Ni₅(SeO₃)₄Br₂ in P1̄ by r2SCAN+U (remark: without LO-TO splitting) => top zone-centre optical mode 837 cm^-1